Simulation summary

V_Si with 3 H atoms added, near the interface of Si₄O₅N₂ on Si(001), 1.0 angstroms inside the silicon from interface 1
functional: DFT (r2SCAN)
remark: one site in one model; not checked against measurements
binding energy (positive if bound) relative to 3 separate atoms of interstitial H 5.5 Å into the Si (Fermi level at the VBM of Si): 4.50 eV
binding energy (positive if bound) relative to 3 separate atoms of interstitial H 5.5 Å into the Si (Fermi level at mid-gap of Si): 5.53 eV
binding energy (positive if bound) relative to 3 separate atoms of interstitial H 5.5 Å into the Si (Fermi level at the CBM of Si): 5.73 eV